{"compound": "zinc-blende GaP", "space_group": "F-43m", "system": "Br on P's site", "method": "DD-RSH-CAM", "nearest-neighbour Br–Ga distance, charge state +2 [Å]": 2.65, "off-center displacement of Br (charge state +2) [Å]": 0.05, "nearest-neighbour Br–Ga distance, charge state +1 [Å]": 2.65, "off-center displacement of Br (charge state +1) [Å]": 0.08, "nearest-neighbour Br–Ga distance, charge state 0 [Å]": 2.62, "off-center displacement of Br (charge state 0) [Å]": 0.18}